Calculated properties

MACE-MPA-0 (machine-learned potential) gives Hg3Ga3Sb2AsTe3 in Cm a shear modulus (Hill average) of 17.62 GPa, a Young's modulus (Hill average) of 46.09 GPa, a highest zone-centre vibration of the computed cell of 201.2 cm⁻¹, an energy of mixing from HgGaSbTe and HgGaAsTe in the R3m structure of 0.223 meV/atom, a Poisson's ratio (Hill average) of 0.308 and a longitudinal speed of sound in a polycrystal of 3.123 km/s.

SCAN gives the Ta-Mo-W compound TaMo2W3 in P4/mmm a formation energy of -0.06 eV/atom.

r2SCAN meta-GGA gives the Mo-W compound Mo5W3 in P4/mmm (lattice parameters set to Ta5W3 values) a phonon-limited resistivity at 300 K of 8.8 μΩ cm.

GGA-PBEsol predicts that the potassium platinum selenide K2PtSe2 in Immm (lattice parameters set to K2PtS2 values) (remark: without LO-TO splitting) has a highest zone-center phonon frequency of 246 cm-1.

GGA-PBEsol gives the scandium yttrium gallium oxide Sc6YGaO12 in R-3 a lowest optical phonon at the zone centre (negative if imaginary) of 118.2 cm⁻¹.

HSE06 hybrid DFT gives ClIRb in Cm a calculated smallest direct gap of 3.047 eV.

GGA-PBEsol predicts that the indium titanium oxide In2Ti2O7 in C2/m (-2% biaxial strain parallel to (001)) has an energy relative to the unstrained cell of 7.230 meV/atom and a mean in-plane stress, positive in tension of -4.299 GPa.

DFT-LDA gives GeSiTa in P3212 a density of states within about 0.2 eV of the Fermi level of 0.356 states/eV per atom.